Simulation summary

Calculations on the monoanion [MoO3(OH)]⁻ in water solution (tetrahedral, singlet) with ωB97M-V/SMD//B3LYP-D4 with no outer waters yield a HOMO energy of -10.364 eV, a LUMO energy (may be a diffuse state) of 0.836 eV, a continuum solvation energy of -283.3 kJ/mol and a dipole moment (about the center of mass) of 4.85 D.
Calculations on Ba on C's site in 3C-SiC (F-43m) (charge +4) with PBEsol (remark: from a small supercell, whose images affect the defect strongly) yield a distance from Ba to Si (the 4 nearest Si) of 2.71 Å and a stretching force constant between Ba and Si (the 4 nearest Si) of 7.8 eV/Å².
Calculations on a Ga atom (bonded to 4 O; 3.97 Å from the defect) at an O vacancy (charge +2; the missing O was bonded to 1 In, 1 Ga and 2 Zn; nearest metals Zn at 2.2 Å, Zn at 2.4 Å, In at 2.4 Å, Ga at 3.0 Å and In at 3.6 Å) in am-InGaZnO4 with HSE06 on r2SCAN geometries (remark: such values missed their lab check; a learned potential made the glass; includes a lasting rearrangement of the glass; the sign means little, as η is near 1) yield a quadrupole coupling C_Q of ⁷¹Ga of -26.4 MHz.
With RPBE on r2SCAN+rVV10 geometries, we obtain for a single Sr adatom on free-standing graphene with a divacancy whose reconstruction gives three five-membered and three seven-membered rings (remark: not checked against measurements) a barrier to pass through the sheet from where it lands of 9.41 eV.
Calculations on RuH(PF2)2(PF3)(a) → RuH(PF2)(PF3)(a) + PF2(a) on the ruthenium (0001) surface with RPBE//rev-vdW-DF2 (remark: this method puts whole depositions too far uphill) yield a reaction energy (each species adsorbed separately) of 0.20 eV.
Calculations on scandium and tantalum co-doped tetragonal-phase Hf0.5Zr0.5O2 (P42/nmc), at 6.25% and 6.25% of cation sites, respectively (stress-free, one quasi-random Hf14Zr14Sc2Ta2O64 cell) with HSE06 (remark: not checked against measurements) yield a shortest edge of the pseudocubic cell of 5.060 Å, a middle edge of the pseudocubic cell of 5.062 Å and a longest edge of the pseudocubic cell of 5.195 Å.
With ωB97M(2)//PBE0-D3(BJ), we obtain for the gas-phase reaction V(NEtMe)4 + HF → VF(NEtMe)3 + HNEtMe (remark: not checked against measurements; the reactants first form a complex; the barrier from the reactants' complex may be much higher) an activation enthalpy at 298 K (one step, from separated reactants) of -35.8 kJ/mol.
With B2GP-PLYP-D3(BJ)//ωB97X-D3(BJ), we obtain for the gas-phase dissociative ionization e⁻ + HfF4(OMe2) → HfF3(OMe2) + F⁺ + 2 e⁻ (remark: not checked against measurements) a thermochemical threshold energy at 0 K of 24.40 eV.
Calculations on the gas-phase ion-pair formation e⁻ + GeHMe2Cl → GeHMeCl⁺ + CH3⁻ + e⁻ with r2SCAN-D4//ωB97X-D3(BJ) (remark: not checked against measurements) yield a thermochemical threshold energy at 0 K of 10.76 eV.
Calculations on an isolated pair of neutral K and V atoms (lowest electronic state found, relative to the separate atoms) with scalar-relativistic LDA (remark: not checked against measurements) yield an interaction energy (0.2 Å apart) of 8385.8 eV, an interaction energy (0.25 Å apart) of 5309.5 eV, an interaction energy (0.3 Å apart) of 3483.8 eV, an interaction energy (0.35 Å apart) of 2373.7 eV, an interaction energy (0.4 Å apart) of 1659.9 eV and an interaction energy (0.45 Å apart) of 1194.3 eV.
Calculations on the isolated neutral Se–Rb diatomic system (lowest electronic state found) with scalar-relativistic r2SCAN yield an energy of the next electron configuration found above the lowest (2.4 Å apart) of 0.66 eV.
With rev-vdW-DF2 on r2SCAN+rVV10 geometries, we obtain for the reaction B-N + HF → B-F + H-N of one molecule with one B-N bond in amorphous sp²-bonded BN (at the bond with the lowest transition state found) (remark: barely checked against measurements; the glass is a bond-switching model; probably about 0.2 eV too low, to judge by coupled cluster on molecules; the molecule may have easier ways to react) an activation barrier (from the molecule's lowest state beside the bond) of 0.02 eV.
Calculations on SiMe3(OH) adsorbed on α-cristobalite SiO2(101) with 2.4 OSiMe3 and 2.4 OH per nm² (coverage 0.61 per nm², intact) with RPBE-D3//r2SCAN+rVV10 (remark: not checked against measurements; distant slab atoms move, so it may depend on the cell's size; one of several forms of this termination) yield an adsorption energy (negative if bound) of -0.55 eV.
Calculations on (cyclopentadienyl)tris(dimethylamido)hafnium adsorbed on a full inhibitor layer of butylamine (bound by BuNH2 → C4H10N* + ½ H2; 6.1 per nm²), less one molecule per cell, on clean (111) facet of Cu (1.48 nm² cell, gas at 10 Pa) with transition-state theory on optB88-vdW//r2SCAN+rVV10 (remark: not checked against measurements; with estimated vibrations) yield a log10 of the equilibrium fractional coverage by the intact molecule, ignoring reactions (250 °C) of -8.6.
Calculations on gaseous TiH3⁻ (triplet, anion of: titanium trihydride) with ωB97M-V//ωB97X-D3(BJ) (remark: the singlet is spin-contaminated, so the true gap is probably about twice this) yield an electronic energy of the singlet relative to the triplet of 0.32 eV.
With r2SCAN+rVV10, we obtain for wurtzite Ga0.75Sc0.25N with In on 8.33% of the cation sites (stress-free, one quasi-random Ga32Sc12In4N48 cell) (remark: not checked against measurements) an electromechanical coupling kt² of 7.5 %.
With PBEsol ΔSCF on r2SCAN+rVV10 geometries, we obtain for a Cl atom (bonded to Hf of the surface) of reacted Si(nPr)Cl3 (split into C3H7Cl2Si (on O) and Cl (on Hf)) on a-HfO2 (6.7 OH/nm²) (coverage 0.84 per nm²) (remark: not checked against measurements; one small patch, and a learned potential made the glass; other products may be lower) a core-level Cl 2p3/2 binding-energy shift (relative to Cl bonded to Si in gaseous Si(nPr)Cl3) of -3.33 eV.
Calculations on the gas-phase reaction Zr(NMe2)3(Me-amd) → Zr(NMe2)3 + Me-amd (Me-amd: N,N'-dimethylacetamidinato) with a collision-limit estimate on PBE0-D3(BJ) (remark: not checked against measurements) yield a log10 of an upper bound on the high-pressure rate constant in s⁻¹ (200 °C) of -27.3, a log10 of an upper bound on the high-pressure rate constant in s⁻¹ (300 °C) of -19.1 and a log10 of an upper bound on the high-pressure rate constant in s⁻¹ (400 °C) of -13.3.
Calculations on the point defect Cu_Ga in GaN (gallium(III) nitride) (net spin 1 μB at charge -1 and 0 μB at charge -2) with DD-r2SCAN (remark: such barriers missed their lab check, and real ones can be far lower) yield a classical capture barrier from the configuration-coordinate curves (electron capture at charge -1) of 0.00 eV and a Marcus capture barrier (electron capture at charge -1) of 0.00 eV.
With PBEsol ΔSCF on r2SCAN+rVV10 geometries, we obtain for a surface Ru atom (bonded to 6 Al and 4 Ru, and to Cl and Mo of the adsorbate; 0.1 Å above the adsorbate-free surface's top heavy atom) beside reacted MoCl5 (split into Cl4Mo (on Al and Ru) and Cl (on Al and Ru)) on clean RuAl(110) slab (coverage 1.00 per nm²) (remark: its lab check passed, but had no case like this; other products may be lower) a core-level Ru 3d5/2 binding-energy shift (relative to the substrate's own line) of 0.11 eV.
Calculations on a 2-atom W cluster on TiN(111), with a full layer of O in the places of the next N, and H on one O in three (lowest flat-lying form) with r2SCAN+rVV10 (remark: an idealized termination) yield a shortest W-W distance within the cluster of 2.17 Å, a shortest distance to a surface O atom of 2.00 Å, a net Bader charge on the cluster of 0.87 e, a net Hirshfeld spin moment on the cluster of 0.6 μB and an adhesion energy against the free cluster frozen in this shape (positive if bound) of 2.81 eV.
With RPBE on r2SCAN geometries, we obtain for the point defect Ge_Ni in NiAl (nickel monoaluminide) (Pm-3m, No. 221) (remark: not checked against measurements) a solution energy (against bulk Ge and bulk Ni) of 2.31 eV.
With r2SCAN on r2SCAN+rVV10 geometries, we obtain for a C atom (bonded to 3 F and C) of intact adsorbed CF3COOH on clean C54-TiSi2(001) (coverage 0.64 per nm²) (remark: the thin slab distorts; the surface is metastable, as it has a lower form) a Bader charge of C (ground state) of 1.83 e, a Bader charge of C (with the core hole, counting its charge) of 0.82 e and an adsorbate's gain of Bader electrons with the core hole (which overstates the charge transfer) of 0.49.
Calculations on the gas-phase reaction Mo(PhEt)(CO)3 → Mo(PhEt)(CO)2 + CO (PhEt: ethylbenzene) with PBE0-D3(BJ) (remark: this method missed its lab check) yield a bond dissociation enthalpy at 298 K of 233.6 kJ/mol and a reaction entropy at 298 K and 1 bar of 157 J/(mol K).